Simulation summary

With HISS, we obtain for Sb substituting for As in CdSnPAs (space group I212121) (1 in 8) a calculated maximum gap around the Fermi energy of 1.094 eV and a calculated energy of the lowest unoccupied state relative to the highest occupied state of 1.094 eV. Calculations on a (010) slab of monoclinic MgIn₂ (space group No. 8) (6.7 Å film) with WC yield an electron work function of 3.68 eV. With r2SCAN, we obtain for the point defect F_O (site 5 of 8) in triclinic SrUSe₂O₈ (space group No. 2) (1 in 16) a total spin moment per cell of 0.999 μB and a largest local magnetic moment (spin contribution) of 0.397 μB. Calculations on monoclinic Ga₂Al₂NP₃ (space group No. 8) with PET-OMAD-S+D3(BJ) (machine-learned potential) yield a cell volume per atom of 16.9 A^3/atom. With r2SCAN, we obtain for a (010) slab of orthorhombic InAuZrTe₃ (space group No. 63) (22.4 Å film) an electron work function of 4.10 eV. With PBEsol, we obtain for Mn substituting for Ti in Ti2MoCu (space group P4/mmm) (1 in 16) a density of states within about 0.4 eV of the Fermi energy of 0.963 states/eV per atom, a DOS spin polarization near E_F of -0.11 %, a total spin moment per cell of 1.142 μB and a largest local magnetic moment (spin contribution) of 1.565 μB. Calculations on TaNi4P2 (space group P42/mnm) with GAM (remark: doubtful: it includes the strain energy of another functional's geometry) yield a heat of formation of -0.63 eV atom⁻¹. With PBEsol, we obtain for a (11-20) slab of rhombohedral V₃Ru₃Ga₂ (space group No. 160) (10.5 Å film) an electron work function of 4.68 eV. Calculations on Ni substituting for Co in MnRhCoSi (space group F-43m) (1 in 8) with PBEsol yield a density of states within about 0.4 eV of the Fermi energy of 0.450 states/eV per atom, a DOS spin polarization near E_F of 20.06 %, a total spin moment per cell of 38.96 μB and a largest local magnetic moment (spin contribution) of 3.320 μB. With HSE06, we obtain for a (010) slab of orthorhombic Mg₂CdS₃ (space group No. 43) (12.1 Å film) an ionization potential of 7.01 eV. Calculations on a neutral Te vacancy (site 5 of 5) in Mo2V2S3Te5 (space group P3m1) (36-atom cell) with r2SCAN yield a density of states within about 0.4 eV of the Fermi energy of 0.221 states/eV per atom, a DOS spin polarization near E_F of 17.57 %, a total spin moment per cell of 7.992 μB and a largest local magnetic moment (spin contribution) of 1.708 μB. With PBEsol+DMFT, we obtain for tetragonal Rh₄Co (space group No. 87) a maximum PM-phase persistent d-shell moment of 1.016 μB, a largest equal-time local magnetic moment of any d shell of 1.763 μB and a quasiparticle mass enhancement 1/Z of 1.736. With PBEsol, we obtain for tetragonal Hf₂FeCu (space group No. 123) a lattice parameter along the a axis of 3.109 Å, a unit-cell parameter c of 6.472 Å, a calculated density of 12.64 g/cm³, an average nearest-neighbour interatomic distance of 2.711 Å and a minimum interatomic distance of 2.692 Å. Calculations on a (10-10) slab of hexagonal Ba₂Ag₃In₆ (space group No. 189) (14.9 Å film) with PBEsol yield a calculated band-gap energy of 0.00 eV. Calculations on the point defect Ni_Co (site 3 of 3) in orthorhombic RuCo₅Al₆ (space group No. 65) (10% Ni) with PBEsol yield a density of states within about 0.4 eV of the Fermi energy of 0.397 states/eV per atom. Calculations on a (100) slab of tetragonal TlCuF₃ (space group No. 140) (8.9 Å film) with HSE06 yield an electron work function of 6.35 eV.